Computed values

SrMg2Bi2 [P-3m1], neutral Mg vacancy, 30-atom cell | r²SCAN | average outward displacement of the defect's nearest neighbors: -0.030 Å | maximum host-atom displacement: 0.095 Å
HfTiO<sub>4</sub> [I-4m2], neutral point defect V<sub>Ti</sub>, 30-atom cell | r²SCAN | average outward displacement of the defect's nearest neighbors: 0.175 Å | maximum host-atom displacement: 0.820 Å
AgPd<sub>6</sub>AuSn<sub>4</sub> [P-3m1], neutral point defect V<sub>Sn</sub> (next to 3 Au and 8 Pd), 36-atom cell | PBE | average outward displacement of the defect's nearest neighbors: -0.014 Å | maximum host-atom displacement: 0.734 Å
defect chalcopyrite CdGa2S4 [I-4], neutral Cd vacancy, 35-atom cell | PBE | average outward displacement of the defect's nearest neighbors: -0.172 Å | maximum host-atom displacement: 0.191 Å
GaAl<sub>5</sub>As<sub>6</sub> [Pmm2], neutral point defect V<sub>Al</sub> (site 1 of 3), 24-atom cell | PBEsol | average outward displacement of the defect's nearest neighbors: -0.172 Å | maximum host-atom displacement: 0.288 Å
Sr<sub>2</sub>NbTiO<sub>6</sub> [P4/mmm], neutral point defect V<sub>O</sub> (next to 1 Nb and 1 Ti), 30-atom cell | r²SCAN | average outward displacement of the defect's nearest neighbors: -0.053 Å | maximum host-atom displacement: 0.138 Å
TiWCS [P-6m2], neutral S vacancy (next to 6 W), 32-atom cell | PBEsol | average outward displacement of the defect's nearest neighbors: 0.001 Å | maximum host-atom displacement: 0.079 Å
Rb<sub>2</sub>WO<sub>4</sub> [P-1], neutral point defect V<sub>O</sub> (site 2 of 3), 28-atom cell | PBEsol | average outward displacement of the defect's nearest neighbors: 0.288 Å | maximum host-atom displacement: 0.288 Å
Fe4Si3Ge [R3], neutral Fe-on-Si antisite, 32-atom cell | r²SCAN | average outward displacement of the defect's nearest neighbors: -0.004 Å | maximum host-atom displacement: 0.154 Å
half-Heusler TaFeSb, neutral point defect Sb<sub>Fe</sub>, 24-atom cell | r²SCAN | average outward displacement of the defect's nearest neighbors: 0.207 Å | maximum host-atom displacement: 0.242 Å
beta-Ge<sub>3</sub>N<sub>4</sub> [P6<sub>3</sub>/m], neutral point defect V<sub>Ge</sub>, 28-atom cell | PBE | average outward displacement of the defect's nearest neighbors: 0.025 Å | maximum host-atom displacement: 0.354 Å
BiCrO<sub>3</sub> [R32], neutral point defect V<sub>O</sub> (6-fold site), 30-atom cell | PBE | average outward displacement of the defect's nearest neighbors: -0.093 Å | maximum host-atom displacement: 0.313 Å
BaPbZr<sub>2</sub>O<sub>6</sub> [Amm2], neutral point defect V<sub>O</sub> (6-fold site), 30-atom cell | PBEsol | average outward displacement of the defect's nearest neighbors: 0.103 Å | maximum host-atom displacement: 0.362 Å
Sr<sub>2</sub>ZrTiO<sub>6</sub> [I4/m], neutral point defect V<sub>Sr</sub>, 40-atom cell | PBEsol | average outward displacement of the defect's nearest neighbors: 0.119 Å | maximum host-atom displacement: 0.241 Å
ZrHfO<sub>4</sub> [P-4m2], neutral point defect Zr<sub>Hf</sub>, 48-atom cell | PBEsol | average outward displacement of the defect's nearest neighbors: 0.017 Å | maximum host-atom displacement: 0.018 Å
ZrTiO<sub>4</sub> [I-4m2], neutral point defect V<sub>O</sub> (next to 2 Ti and 1 Zr), under -1% of biaxial strain in the (001) plane, 30-atom cell | PBEsol | average outward displacement of the defect's nearest neighbors: 0.172 Å | maximum host-atom displacement: 0.196 Å